Computed values

Crystal & Symmetry & Theory & Result \\
\hline
RuInSr2O6 & #12 & DFT (r2SCAN) & ρ 6.21 g/cc; energy relative to the most stable decomposition products -15 meV per atom; cohesion energy 5.15 eV/atom \\
AlYb2Si2 & #127 & DFT (r2SCAN) & ρ 7.15 g/cc; energy relative to the most stable decomposition products -24 meV per atom; cohesion energy 4.05 eV/atom; DOS at the Fermi level 0.92 per eV per atom \\
Er4GeSe3 & #139 & r2SCAN+rVV10 & ρ 8.81 g/cc; energy relative to the most stable decomposition products -7 meV per atom; DOS at the Fermi level 0.31 per eV per atom \\
FeMg7Cu16O32 & #5 & r2SCAN+U & ρ 4.66 g/cc; energy relative to the most stable decomposition products 110 meV per atom; DOS at the Fermi level 0.08 per eV per atom \\
CeCu4Al8 & I4/mmm & r2SCAN+rVV10 & ρ 5.14 g/cc; energy relative to the most stable decomposition products -10 meV per atom; cohesion energy 4.24 eV/atom; DOS at the Fermi level 0.30 per eV per atom \\
Hf5Ge4 & Pnma & revTPSS & ρ 12.01 g/cc; DOS at the Fermi level 0.41 per eV per atom \\
Al6Mg4O12Te & #217 & DFT (r2SCAN) & ρ 2.93 g/cc; energy relative to the most stable decomposition products 33 meV per atom; cohesion energy 5.85 eV/atom \\
Ni4LaSb3O12 & #1 & DFT (r2SCAN) & ρ 6.68 g/cc; energy relative to the most stable decomposition products 95 meV per atom; cohesion energy 4.82 eV/atom \\
Co2Fe3 & #139 & DFT (r2SCAN) & ρ 8.24 g/cc; energy relative to the most stable decomposition products 3 meV per atom; cohesion energy 4.88 eV/atom; DOS at the Fermi level 0.34 per eV per atom \\
CaAlO(BO3) & Ccc2 & r2SCAN+rVV10 & ρ 2.63 g/cc; energy relative to the most stable decomposition products 34 meV per atom; cohesion energy 6.55 eV/atom \\
Ga2MgSiN4 & #121 & DFT (PBEsol) & ρ 4.69 g/cc; energy relative to the most stable decomposition products 28 meV per atom \\
IrNi2V & #119 & DFT (r2SCAN) & ρ 12.50 g/cc; energy relative to the most stable decomposition products 1 meV per atom; cohesion energy 5.61 eV/atom; DOS at the Fermi level 0.75 per eV per atom \\